Computed values

HISS gives an O vacancy with added 2 H near the interface of amorphous HfO2 on amorphous InGaZn4O7 (1.0 Å into the amorphous HfO2 from interface 1) (remark: one site in one model; one charge is only metastable; a nearby site is lower; a lower state of another sort isn't counted; the same calculation in HSE06 missed its lab check) a trap energy E_T − E_V for the +2/+1 transition, with respect to the a-InGaZn4O7 valence band of 5.43 eV.